First-principles data

1. Mo(N(CH3)2)4 adsorbed on Si-terminated Mo5Si3(110): optB88-vdW//rev-vdW-DF2 (remark: the same calculation in rev-vdW-DF2 missed its lab check on binding energies; some starts fell apart, so it may be short-lived) harmonic free energy of adsorption at 10 Pa (200 °C) -0.78 eV, harmonic free energy of adsorption at 10 Pa (300 °C) -0.42 eV, harmonic free energy of adsorption at 10 Pa (400 °C) -0.07 eV
2. CH3NCCH2 on Al-terminated Ni2Al3(10-11): r2SCAN+rVV10//rev-vdW-DF2 (remark: the same calculation in rev-vdW-DF2 missed its lab check on binding energies) harmonic free energy of adsorption at 10 Pa (200 °C) -1.93 eV, harmonic free energy of adsorption at 10 Pa (300 °C) -1.63 eV, harmonic free energy of adsorption at 10 Pa (400 °C) -1.33 eV
3. RuCl2(CO)3 on Al/Ru-terminated RuAl(110): rev-vdW-DF2 (remark: this method missed its lab check on binding energies) harmonic free energy of adsorption at 10 Pa (200 °C) -3.40 eV, harmonic free energy of adsorption at 10 Pa (300 °C) -3.08 eV, harmonic free energy of adsorption at 10 Pa (400 °C) -2.77 eV
4. NH3 adsorbed on η2-CuAl(001) terminated by Al and Cu (axes b < c < a): optB88-vdW//rev-vdW-DF2 (remark: the same calculation in rev-vdW-DF2 missed its lab check on binding energies) harmonic free energy of adsorption at 10 Pa (200 °C) 0.02 eV, harmonic free energy of adsorption at 10 Pa (300 °C) 0.24 eV, harmonic free energy of adsorption at 10 Pa (400 °C) 0.46 eV